Simulation summary

formula  symmetry  case  method  remark  quadrupole coupling eQVzz/h of ⁵⁹Co [MHz]
anatase TiO2  -  Co atom occupying a Ti lattice site, charge 0, spin 1/2, about C2v symmetry, nucleus: Co with 6 O at 1.77 to 1.92 Å, part of the defect and with the most spin  DD-PBE0 on HSE06 geometries  not checked against measurements; a lower, rearranged state exists  -142
monoclinic ZrO2  P21/c  Co on Zr's site, charge -1, spin 2, about C1 symmetry, nucleus: Co with 5 O at 1.89 to 2.30 Å, part of the defect and with the most spin  r2SCAN on HSE06 geometries  not checked against measurements  156
MgO  Fm-3m  Co on Mg's site, charge 0, spin 3/2, about D2h symmetry, nucleus: Co with 6 O at 2.12 to 2.13 Å, part of the defect and with the most spin  DD-PBE0 on HSE06 geometries  not checked against measurements  -114
alpha-Al2O3  R-3c  Co at an interstitial site, charge +2, spin 3/2, about Ci symmetry, nucleus: Co with 6 O at 1.98 to 1.99 Å and 2 Al at 2.25 Å, part of the defect and with the most spin  r2SCAN on HSE06 geometries  not checked against measurements; the sign means little, as η is near 1  135
Si  -  complex formed by Zn on a lattice site and Co at an interstitial site, charge -1, spin 1, about C3v symmetry, nucleus: Co with 1 Zn at 2.40 Å and 9 Si at 2.48 to 2.78 Å, part of the defect and with the most spin  r2SCAN on HSE06 geometries  not checked against measurements  5.17
hexagonal La2O3  -  Co atom occupying a La lattice site, charge -2, spin 1, about C1 symmetry, nucleus: Co with 3 O at 1.91 to 2.29 Å and 2 La at 3.08 to 3.10 Å, part of the defect and with the most spin  r2SCAN on HSE06 geometries  not checked against measurements  106